Simulation summary

CaRhTeO6 (space group P312) by r²SCAN (remark: without LO-TO splitting) => highest-frequency Γ mode without LO–TO splitting 680 cm-1
PdFe₂MgO₆ (space group #146), 600 K by r2SCAN+U => phonon frequency at which cumulative κ_lat reaches 50% of the total 81 cm-1, phonon frequency at which cumulative κ_lat reaches 90% of the total 172 cm-1
NH4Be2(BO3)F2 (space group R3) by r2SCAN+rVV10 => formation energy -2.09 eV/atom
TiFeO₃ (space group #9) by r2SCAN+U and HSE06 => largest ωLO among the polar modes 786 cm-1